Compound  Space group  Method  Result  experimental value
neodymium aluminum carbide (NdAl3C3)  R3m  r2SCAN+rVV10  mass density 4.70 g/cm^3; ΔE vs. competing phases 28 meV/atom  -
NiPd3Be4 intermetallic  P4/mmm  r2SCAN  mass density 8.16 g/cm^3; ΔE vs. competing phases 14 meV/atom; atomisation energy per atom 4.55 eV/atom; D(E_F) 0.30 per eV per atom  -
TaNb11Si11B  Amm2  r2SCAN  mass density 7.02 g/cm^3; ΔE vs. competing phases 76 meV/atom; atomisation energy per atom 6.26 eV/atom; D(E_F) 0.45 per eV per atom  -
SiTe2  P63mc  r2SCAN+rVV10  mass density 5.64 g/cm^3; atomisation energy per atom 3.24 eV/atom; D(E_F) 0.526 per eV per atom  SiTe2 (CdI2 type, P-3m1): density = 4.39 g/cm³ (pycnometry)